Computed values

crystal & symmetry & system & functional & remark & result \\
\hline
tetragonal Pt$_{2}$RuTa & P4/mmm, #123 & tungsten-on-tantalum substitution (W$_{\mathrm{Ta}}$), 1 out of 8 & r2SCAN & - & lattice constant a 3.858 Å; lattice constant c 4.049 Å; mean distance from the doped site to its 12 nearest neighbours 2.753 Å; change in volume per atom -0.212 % \\
tetragonal Cu$_{8}$CaAs$_{4}$ & I4/m, #87 & - & r2SCAN+SOC & - & density of states within about 0.4 eV of the Fermi level 0.297 states/eV per atom \\
Ag2In2SiSe6 & Cc & Pb substituting for In (site 1 of 2), 1 in 8 & PBEsol & doubtful: the moment doesn't fit the electron count, so bands are partly filled on this k-mesh & net spin moment of the cell 0.875 μB; largest spin moment on one atom 0.127 μB \\
Hf3Rh3Ni2B & P-62m & neutral Hf-on-Rh antisite, 27-atom cell, from the pure elements & HSE06 & doubtful: it includes the strain energy of another functional's geometry & defect formation energy 2.60 eV \\
cubic MgBa$_{2}$H$_{6}$ & Fm$\bar{3}$m, #225 & antimony-on-magnesium substitution (Sb$_{\mathrm{Mg}}$), 1 out of 8 & r2SCAN & - & lattice constant a 8.177 Å; mean distance from the doped site to its 6 nearest neighbours 2.133 Å; change in volume per atom 3.223 % \\
trigonal La$_{2}$S$_{2}$Po & P$\bar{3}$m1, #164 & - & B3LYP & - & calculated widest gap near the Fermi level 2.896 eV; calculated gap between filled and empty levels 2.896 eV \\
CsPb2Cl5 & Immm & neutral Cs vacancy, 32-atom cell, from the pure elements & PBEsol+D3 & doubtful: it includes the strain energy of another functional's geometry & defect formation energy 5.76 eV \\
cubic NiGe$_{2}$ & Fm$\bar{3}$m, #225 & - & MACE-MPA-0 (machine-learned potential) & - & bulk modulus 114 GPa \\
monoclinic NiCoPdPt$_{3}$Si$_{6}$ & Pm, #6 & - & HISS & - & volume 13.0 Å³ per atom \\
RbVOI4 & C2/m & - & rev-vdW-DF2 & - & density of states within about 0.4 eV of the Fermi level 0.479 states/eV per atom; spin polarisation near the Fermi level 37.82 %; largest spin moment on one atom 0.787 μB \\
L12 Pd$_{3}$V & - & - & LDA & - & density of states within about 0.4 eV of the Fermi level 1.047 states/eV per atom; spin polarisation near the Fermi level 73.20 %; largest spin moment on one atom 1.383 μB \\
K2HOBr & P21/m & (010) surface, 6.3 Å film & r2SCAN & - & ionization potential 4.73 eV \\